First-principles data

Task: estimate the HSE result for the (100) surface of SrAg5Se4 (Immm) (6.3 Å film).
Answer: vacuum work function 4.63 eV

Task: estimate the r²SCAN result for the (1 1 0) face of TiRuCoAl (#216) (film 8.3 angstroms in thickness).
Answer: vacuum work function 4.50 eV

Q: What does GGA-PBEsol give for the (1 0 0) face of ScFeSi (#139) (film 5.8 angstroms in thickness)?
A: The vacuum work function is 4.26 eV.

Q: What does r²SCAN give for the (0 0 1) face of B19 MoRh (film 9.6 angstroms in thickness)?
A: The vacuum work function is 4.84 eV.

Task: estimate the HSE12s result for the (10-10) face of CoPt2Ni3 (#164) (film 9.1 angstroms in thickness).
Answer: vacuum work function 4.67 eV

Task: estimate the BEEF-vdW result for the (0 1 0) face of Ag3Al5 (#8) (film 7.3 angstroms in thickness).
Answer: vacuum work function 4.35 eV

Q: What does LDA give for the (0001) face of Ru3Ir (#194) (film 8.6 angstroms in thickness)?
A: The vacuum work function is 5.55 eV.

Task: estimate the HSE result for the (11-20) face of Ir2RhCo3 (#156) (film 7.9 angstroms in thickness) (remark: doubtful).
Answer: vacuum work function 4.39 eV

Q: What does GGA-PBEsol give for the (11-20) face of Nb3WC4 (#166) (film 6.3 angstroms in thickness)?
A: The vacuum work function is 4.19 eV.

Task: estimate the r²SCAN result for the (001) surface of ZrMoGe (Pnma) (4.1 Å film).
Answer: vacuum work function 4.28 eV

Task: estimate the LDA result for the (1 1 0) face of MgPd2Ga (#225) (film 8.7 angstroms in thickness).
Answer: vacuum work function 4.70 eV

Q: What does LDA give for the (1 0 0) face of YFe2GeP (#107) (film 5.8 angstroms in thickness) (remark: doubtful)?
A: The vacuum work function is 4.41 eV.

Task: estimate the vdW-DF result for the (1 0 0) face of TiTa2W2Mo4 (#12) (film 19.2 angstroms in thickness).
Answer: vacuum work function 3.87 eV

Q: What does r²SCAN give for the (1 0 0) face of BaZn2Sb2 (#129) (film 7.6 angstroms in thickness)?
A: The vacuum work function is 3.69 eV.

Q: What does HSE12 give for a nanosheet of NbMo2SSe5?
A: The vacuum work function is 5.73 eV.

Task: estimate the BEEF-vdW result for the (100) surface of Sb5Se5S2 (C2/m) (19.7 Å film).
Answer: vacuum work function 4.62 eV

Q: What does r²SCAN give for a (100) surface slab of Hf3Al2 (approx. thickness 11 Å, In instead of the outermost Al)?
A: The vacuum work function is 3.91 eV.

Task: estimate the r²SCAN result for the (0001) face of Rh4Ni (#166) (film 10.7 angstroms in thickness) (remark: doubtful).
Answer: vacuum work function 5.10 eV

Task: estimate the mBEEF result for the (0001) face of CrRh3 (#194) (film 4.2 angstroms in thickness) (remark: doubtful).
Answer: vacuum work function 5.01 eV

Task: estimate the r²SCAN result for the (1 1 0) face of ZrRhZnIn (#216) (film 6.9 angstroms in thickness).
Answer: vacuum work function 4.15 eV

Task: estimate the r²SCAN result for the (101) surface of TaPd5Al4 (P4/mmm) (11.6 Å film).
Answer: vacuum work function 4.34 eV

Q: What does LDA give for the (100) surface of MnNi3 (I4/mmm) (7.0 Å film) (remark: not the ground state)?
A: The vacuum work function is 4.96 eV.

Task: estimate the WC result for a (110) surface slab of TiRu2Ge (approx. thickness 8 Å, Pb instead of the outermost Ge).
Answer: vacuum work function 3.99 eV

Task: estimate the HISS+SOC result for the (0 1 0) face of Ta3Al (#63) (film 9.5 angstroms in thickness).
Answer: vacuum work function 4.57 eV

Q: What does GGA-PBEsol give for the (0 1 0) face of Mn2Ag2AlS6 (#12) (film 5.1 angstroms in thickness)?
A: The vacuum work function is 5.31 eV.

Q: What does PBEsol+D3(BJ) give for a (010) film of Ag3O4 (about 9 Å thick)?
A: The vacuum work function is 6.13 eV.

Task: estimate the r²SCAN result for a (100) surface slab of Pd8SbTe2 (thickness ≈ 7 Å, indices referred to the ordered cell, Se substituted for the outermost Te).
Answer: vacuum work function 4.71 eV

Q: What does r²SCAN give for the (1 1 1) face of cubic YSn3 (film 5.4 angstroms in thickness)?
A: The vacuum work function is 3.83 eV.

Task: estimate the HSE result for the (1 0 0) face of Sn2SbSe4 (#43) (film 3.5 angstroms in thickness) (remark: doubtful: the k-mesh, or the interpolation on it, may be too coarse).
Answer: vacuum work function 5.28 eV

Q: What does GGA-PBEsol give for the (1 0 0) face of WMo10 (#12) (film 14.3 angstroms in thickness)?
A: The vacuum work function is 4.40 eV.

Q: What does HSE give for the (100) surface of Sc4CP2 (Pbam) (12.9 Å film)?
A: The vacuum work function is 3.70 eV.

Task: estimate the r²SCAN result for the (1 0 1) face of Ti2WSi2 (#127) (film 10.6 angstroms in thickness).
Answer: vacuum work function 3.97 eV